P42/nmc-phase ZrO2 whose cation sites are 6.25% Cr and whose O sites are 1.56% vacant, the vacancies compensating the dopant, cell and ions relaxed to zero stress, single Zr30Cr2O63 SQS cell by HSE06 (remark: not checked against measurements; the tetragonal cell is distorted, and is tetragonal only on average) => ⟨ε∞⟩ 4.68
monoclinic (P21/c) HfO2 with Gd on 12.5% of the cation sites and Nb on 12.5% of the cation sites, stress-free, one quasi-random Hf24Gd4Nb4O64 cell by r2SCAN+rVV10 (remark: not checked against measurements) => ⟨ε∞⟩ 4.79
Hf0.5Zr0.5O2:La,Ta (12.5 and 12.5 cat%, respectively) in the monoclinic P21/c phase, cell and ions relaxed to zero stress, single Hf12Zr12La4Ta4O64 SQS cell by r²SCAN (remark: not checked against measurements) => ⟨ε∞⟩ 4.79
HfO2 with the tetragonal P42/nmc structure, -1% biaxial strain relative to the polar phase's (001) plane, lowest-energy orientation for this phase by PBEsol (remark: not checked against measurements) => ⟨ε∞⟩ 5.18
tetragonal (P42/nmc) HfO2 with La on 12.5% of the cation sites and W on 6.25% of the cation sites, stress-free, one quasi-random Hf26La4W2O64 cell by LDA (remark: not checked against measurements; the tetragonal cell is distorted, and is tetragonal only on average) => ⟨ε∞⟩ 5.25
tetragonal (P42/nmc) HfO2 with Gd on 6.25% of the cation sites and compensating vacancies on 1.56% of the O sites, clamped to the polar phase's (001) plane at -2% biaxial strain, in its own lowest orientation, one quasi-random Hf30Gd2O63 cell by PBEsol (remark: not checked against measurements) => ⟨ε∞⟩ 5.15
polar orthorhombic (Pca2_1) HfO2, Y on 6.25% of cation sites, Sc on 6.25% of cation sites, compensating O vacancies on 3.12% of O sites, cell and ions relaxed to zero stress, single Hf28Y2Sc2O62 SQS cell by PBEsol (remark: not checked against measurements) => ⟨ε∞⟩ 5.02
polar orthorhombic (Pca21) ZrO2 with Si on 6.25% of the cation sites, with the dopants filling adjacent cation planes in turn, normal to the polar phase's c axis, stress-free, Zr30Si2O64 cell by HSE06 (remark: not checked against measurements) => ⟨ε∞⟩ 4.56